Computed values

crystal, case, functional, remark, result
the aqueous cleavage of the Ge-Ge bond of GeH2(GeH3)-GeH3 (a cluster model of germanium) by HF2⁻, "3 further explicit waters, etchant at 1 mol/L, direct path with no adduct", PBE0-D3(BJ)/SMD//B3LYP-D4, this method missed its lab check; a lower path may exist; ωB97M-V's barriers for Ge and SiGe are far above those from measured etch rates, largest free energy barrier at 25 °C measured from the reactants or any preceding minimum 152.2 kJ mol⁻¹; log10 of the per-bond transition state theory rate in s⁻¹ at 25 °C in 1 M etchant -13.9
Si–O bond cleavage in Si(OH)3-OPO(OH)2 (a cluster model of phosphosilicate glass) by HF in aqueous solution, "microsolvated by 3 extra waters, 1 mol/L etchant, associative route", LC-ωPBE-D3(BJ)/SMD//B3LYP-D4, this method missed its lab check, largest free energy barrier at 25 °C measured from the reactants or any preceding minimum 38.7 kJ mol⁻¹; log10 of the per-bond transition state theory rate in s⁻¹ at 25 °C in 1 M etchant 6.0
aqueous cleavage of the Si-Si bond of Si(SiH3)(NH2)(OH)-SiH3 (a cluster model of silicon with nitrogen) by OH⁻, "microsolvated by 3 extra waters, 1 mol/L etchant, associative route", LC-ωPBE-D3(BJ)/SMD//B3LYP-D4, this method missed its lab check, largest free energy barrier at 25 °C measured from the reactants or any preceding minimum 50.6 kJ mol⁻¹; log10 of the per-bond transition state theory rate in s⁻¹ at 25 °C in 1 M etchant 3.9
the aqueous cleavage of the Si-N bond of Si(NH2)F2-NHSiH3 (a cluster model of silicon nitride) by HF2⁻, "3 further explicit waters, etchant at 1 mol/L, associative path", LC-ωPBE-D3(BJ)/SMD//B3LYP-D4, this method missed its lab check; ωB97M-V's Si-N barriers are far below those from measured etch rates, largest free energy barrier at 25 °C measured from the reactants or any preceding minimum 38.5 kJ mol⁻¹; log10 of the per-bond transition state theory rate in s⁻¹ at 25 °C in 1 M etchant 6.1
the aqueous cleavage of the Si-Cl bond of Si(OH)3-Cl by F⁻, "3 further explicit waters, etchant at 1 mol/L, associative path", r²SCAN-D4/SMD//B3LYP-D4, this method missed its lab check, largest free energy barrier at 25 °C measured from the reactants or any preceding minimum 24.4 kJ mol⁻¹; log10 of the per-bond transition state theory rate in s⁻¹ at 25 °C in 1 M etchant 8.5
Si-N bond scission by aqueous HF in SiF3-NH2 (a model cluster for Si3N4), "microsolvated by 3 extra waters, 1 mol/L etchant, associative route, not the most favorable path found", ωB97M-V/SMD//B3LYP-D4, this method missed its lab check; a structure keeps a stray imaginary mode; ωB97M-V's Si-N barriers are far below those from measured etch rates, largest free energy barrier at 25 °C measured from the reactants or any preceding minimum 73.0 kJ mol⁻¹
aqueous Hf-O scission with OH⁻ as the etching species (Hf(OH)2F-OHf(OH)3 cluster for HfO2), "hydrolysis reaction, 3 additional explicit waters, etchant concentration 1 mol/L", PBE0-D3(BJ)/SMD//B3LYP-D4, "this method missed its lab check; the metal has fewer neighbors than in many solids, so may react far more easily than its film; the metal may hold too few waters; ωB97M-V's barriers on metals are below measured ones; forms with a further bridge, which can be much lower, were left out", largest free energy barrier at 25 °C measured from the reactants or any preceding minimum 50.9 kJ mol⁻¹; log10 of the per-bond transition state theory rate in s⁻¹ at 25 °C in 1 M etchant 3.9
cleavage of the Ge-O bond in the Ge model cluster GeH2(GeH3)-OH by aqueous HF, "microsolvated by 3 extra waters, 1 mol/L etchant, associative route", ωB97M-V/SMD//B3LYP-D4, this method missed its lab check, "largest free energy barrier at 25 °C measured from the reactants or any preceding minimum 65.6 kJ mol⁻¹; log10 of the per-bond transition state theory rate in s⁻¹ at 25 °C in 1 M etchant 1.3; log10 of the bimolecular Eyring rate constant per bond (L mol⁻¹ s⁻¹, 25 °C, dilute limit) 1.3"